DFT results

According to DFT-HSE06, a complex of C on the O site and Mg on the Hf site ($\mathrm{C_{O}}$–$\mathrm{Mg_{Hf}}$) in monoclinic HfO$_{2}$ (minimum-energy configuration at every charge state) (remark: the supercell may bias an open shell's anisotropy; not checked against measurements) has a linear strain dependence of the formation energy under in-plane biaxial tension on (001), defect charge +1, Fermi level pinned at the valence band edge of 15 meV/% and a strain derivative of the defect formation energy under uniaxial tension along [100], charge state +1, Fermi level at the VBM of -47 meV/%.
At the DD-r²SCAN level, N on the O site ($\mathrm{N_{O}}$) in quartz (O$_{2}$Si) [No. 154] (minimum-energy configuration at every charge state) (remark: the supercell may bias an open shell's anisotropy; not checked against measurements) shows a linear strain dependence of the formation energy under in-plane biaxial tension on (001), defect charge +1, Fermi level pinned at the valence band edge of -6 meV/%, a minimum ∂E$_{form}$/∂ε over orientations, uniaxial tension along [100] with lateral relaxation, charge state +1, Fermi level at E$_{v}$ of -18 meV/% and a max. dE_f/dε over orientations (uniaxial stress ∥ [100], tensile ε > 0, q = +1, E$_{F}$ = E$_{VBM}$) of 9 meV/%.
At the DD-r²SCAN level, Fe on Al's site in alpha-Al2O3 [R-3c] (in its lowest form at each charge) (remark: the supercell may bias an open shell's anisotropy; not checked against measurements) shows a slope of the defect formation energy versus biaxial strain in the (001) plane (tensile positive) for charge state 0 of -125 meV/% and a strain derivative of the defect formation energy under uniaxial tension along [100], charge state 0 of -44 meV/%.
At the DD-r²SCAN level, a complex of a Mg monovacancy and interstitial H ($\mathrm{V_{Mg}}$–$\mathrm{H_{i}}$) in periclase (MgO) (minimum-energy configuration at every charge state) (remark: the supercell may bias an open shell's anisotropy; not checked against measurements) shows a (dE_f/dε_∥)_min over orientations, (001) biaxial strain, tension positive, q = 0 of -93 meV/%, a largest (most positive or least negative) strain derivative of the formation energy among defect orientations, (001) biaxial tension, q = 0 of -4 meV/%, a strain derivative of the defect formation energy for uniaxial stress along [110] (tensile strain positive), charge state 0, minimum over defect orientations of -44 meV/% and a strain derivative of the defect formation energy for uniaxial stress along [110] (tensile strain positive), charge state 0, maximum over defect orientations of -2 meV/%.
At the DFT-r2SCAN level, Mg on Ga's site next to N on O's site in beta-Ga2O3 [C2/m] (in its lowest form at each charge) (remark: the supercell may bias an open shell's anisotropy; not checked against measurements) shows a linear strain dependence of the formation energy under in-plane biaxial tension on (001), defect charge +3, Fermi level pinned at the valence band edge of -75 meV/% and a strain derivative of the defect formation energy under uniaxial tension along [100], charge state +3, Fermi level at the VBM of 53 meV/%.
According to DFT-HSE06, a N-on-Si antisite ($\mathrm{N_{Si}}$) in beta-N$_{4}$Si$_{3}$ (minimum-energy configuration at every charge state) (remark: the supercell may bias an open shell's anisotropy; not checked against measurements) has a slope of the defect formation energy versus biaxial strain in the (001) plane (tensile positive) for charge state 0 of 267 meV/%, a strain derivative of the defect formation energy for uniaxial stress along [100] (tensile strain positive), charge state 0, minimum over defect orientations of 50 meV/% and a strain derivative of the defect formation energy for uniaxial stress along [100] (tensile strain positive), charge state 0, maximum over defect orientations of 130 meV/%.
According to DFT-HSE06, Bi on the Hf site ($\mathrm{Bi_{Hf}}$) in zircon-type HfO$_{4}$Si (minimum-energy configuration at every charge state) (remark: the supercell may bias an open shell's anisotropy; not checked against measurements) has a slope of the defect formation energy versus biaxial strain in the (001) plane (tensile positive) for charge state 0 of -143 meV/% and a strain derivative of the defect formation energy under uniaxial tension along [100], charge state 0 of -68 meV/%.
According to DFT-HSE06, Tc on the Zr site ($\mathrm{Tc_{Zr}}$) in monoclinic O$_{2}$Zr (minimum-energy configuration at every charge state) (remark: the supercell may bias an open shell's anisotropy; not checked against measurements) has a linear strain dependence of the formation energy under in-plane biaxial tension on (001), defect charge +1, Fermi level pinned at the valence band edge of 130 meV/% and a strain derivative of the defect formation energy under uniaxial tension along [100], charge state +1, Fermi level at the VBM of 59 meV/%.